Q: What does r²SCAN+U give for BaCr(PO4)2 [P-3]?
A: The shear modulus of elasticity is 34.4 GPa, the modulus of elasticity in tension is 86.6 GPa, the ν is 0.26, the ρ_calc is 4.09 g cm⁻³, the K is 59.6 GPa and the A^U is 1.0.

Task: estimate the DFT-r2SCAN result for Ca3Cu4Si4 [Immm].
Answer: shear modulus of elasticity 53.9 GPa, modulus of elasticity in tension 134 GPa, ν 0.24, ρ_calc 4.27 g cm⁻³, K 85.5 GPa and A^U 0.08

Task: estimate the DFT-r2SCAN result for SnAl4Au3Ba2 [P-4m2, #115].
Answer: shear modulus of elasticity 30.6 GPa, modulus of elasticity in tension 79.9 GPa, ν 0.31, ρ_calc 7.75 g cm⁻³, K 68.9 GPa and A^U 0.44

Task: estimate the DFT-r2SCAN result for Zr7As4 [C2/m, #12].
Answer: shear modulus of elasticity 61.0 GPa, modulus of elasticity in tension 159 GPa, ν 0.30, ρ_calc 7.08 g cm⁻³, K 133 GPa and A^U 0.87

Task: estimate the DFT-r2SCAN result for GaCo2Nb2Sb [I-42d, #122].
Answer: shear modulus of elasticity 94.7 GPa, modulus of elasticity in tension 241 GPa, ν 0.27, ρ_calc 8.38 g cm⁻³, K 177 GPa and A^U 0.06

Q: What does DFT-r2SCAN give for Sn2Al2Au7 [P-1, #2]?
A: The shear modulus of elasticity is 19.2 GPa, the modulus of elasticity in tension is 53.8 GPa, the ν is 0.40, the ρ_calc is 12.9 g cm⁻³, the K is 83.5 GPa and the A^U is 1.2.

Task: estimate the DFT-r2SCAN result for Co3Nb2Ge [P63/mmc, #194].
Answer: shear modulus of elasticity 95.2 GPa, modulus of elasticity in tension 246 GPa, ν 0.29, ρ_calc 8.82 g cm⁻³, K 197 GPa and A^U 0.09

Task: estimate the r²SCAN+rVV10 result for CdHgS2 [I-42d, #122].
Answer: shear modulus of elasticity 14.6 GPa, modulus of elasticity in tension 40.5 GPa, ν 0.39, ρ_calc 6.19 g cm⁻³, K 62.5 GPa and A^U 1.6

Task: estimate the r²SCAN+U result for CrBa3O5 [I4/mcm, #140].
Answer: shear modulus of elasticity 38.5 GPa, modulus of elasticity in tension 99.1 GPa, ν 0.29, ρ_calc 5.81 g cm⁻³, K 77.2 GPa and A^U 0.34

Task: estimate the r²SCAN+rVV10 result for C16H16 [P-4n2, #118].
Answer: shear modulus of elasticity 4.0 GPa, modulus of elasticity in tension 10.9 GPa, ν 0.37, ρ_calc 1.32 g cm⁻³, K 13.7 GPa and A^U 14

Q: What does DFT-r2SCAN give for Ag5Mg4Ca [P4/mmm, #123]?
A: The shear modulus of elasticity is 24.4 GPa, the modulus of elasticity in tension is 64.8 GPa, the ν is 0.33, the ρ_calc is 5.80 g cm⁻³, the K is 62.1 GPa and the A^U is 3.2.

Task: estimate the DFT-r2SCAN result for Cr2ScYSi2C [Cm, #8].
Answer: shear modulus of elasticity 77.9 GPa, modulus of elasticity in tension 189 GPa, ν 0.21, ρ_calc 4.63 g cm⁻³, K 108 GPa and A^U 0.37

Q: What does r²SCAN+rVV10 give for AlTlS2 [C2/c, #15]?
A: The shear modulus of elasticity is 12.3 GPa, the modulus of elasticity in tension is 33.4 GPa, the ν is 0.36, the ρ_calc is 5.00 g cm⁻³, the K is 40.0 GPa and the A^U is 3.0.

Q: What does DFT-r2SCAN give for Al3CuPd4 [P4/mmm, #123]?
A: The shear modulus of elasticity is 49.5 GPa, the modulus of elasticity in tension is 135 GPa, the ν is 0.37, the ρ_calc is 8.51 g cm⁻³, the K is 171 GPa and the A^U is 3.9.

Task: estimate the DFT-r2SCAN result for RuSnCa2O6 [P21/c, #14].
Answer: shear modulus of elasticity 78.7 GPa, modulus of elasticity in tension 205 GPa, ν 0.30, ρ_calc 5.51 g cm⁻³, K 173 GPa and A^U 0.21

Task: estimate the DFT-r2SCAN result for BiAgZr6 [Fmmm, #69].
Answer: shear modulus of elasticity 36.7 GPa, modulus of elasticity in tension 97.7 GPa, ν 0.33, ρ_calc 7.97 g cm⁻³, K 96.5 GPa and A^U 1.4